r2SCAN meta-GGA predicts that an H atom (of a hydroxyl; nearest O at 0.982 and 1.80 Å; its O has Zn at 2.02 Å (which has 4 O), Zn at 2.13 Å (5 O), In at 2.24 Å (6 O)) at interstitial H (charge +1; as a hydroxyl; nearest metals Zn at 2.3 Å, In at 2.6 Å, In at 2.6 Å, Zn at 2.6 Å and In at 2.9 Å) in amorphous In-Zn oxide (In:Zn = 2:1) (remark: such values missed their lab check, which had only other elements; a learned potential made the glass) has a nuclear quadrupole coupling constant C_Q of ²H of 0.241 MHz and a quadrupole asymmetry parameter η of 0.04. LAK on r2SCAN geometries gives an H atom (of a hydroxyl; nearest O at 0.976 and 2.13 Å; its O has Ga at 1.95 Å (which has 4 O), Ga at 2.17 Å (5 O), Zn at 2.20 Å (5 O)) at interstitial H (charge +1; as a hydroxyl; nearest metals Ga at 2.4 Å, Ga at 2.6 Å, Zn at 2.6 Å, Zn at 2.9 Å and Ga at 3.0 Å) in amorphous InGaZnO4 of low density (5.53 g/cm³) (remark: such values missed their lab check, which had only other elements; a learned potential made the glass) a nuclear quadrupole coupling constant C_Q of ²H of 0.267 MHz and a quadrupole asymmetry parameter η of 0.04.